DFT results

* low-density amorphous InGaZnO4 (mass density 5.24 g/cm³) containing an H_i defect, EF at CBM, ½H2 as reference state, 168-atom structure no. 2: HSE06 hybrid DFT (remark: a learned potential made the glass; not checked against measurements) min. E_f over sites (charge state +1) -0.75 eV, minimum formation energy across sites in the -1 charge state, excluding non-hydride configurations at -1 0.68 eV
* OH(a) → H(a) + O(a) on the Si-terminated (111) face of the C54 polymorph of TiSi2: harmonic transition-state theory on RPBE//rev-vdW-DF2 log10 of the forward rate constant in s⁻¹ at 200 °C 6.6, log10 of the forward rate constant in s⁻¹ at 300 °C 7.7, log10 of the forward rate constant in s⁻¹ at 400 °C 8.5, log10 kb (s⁻¹ per site, unit coverages) at 300 °C 3.3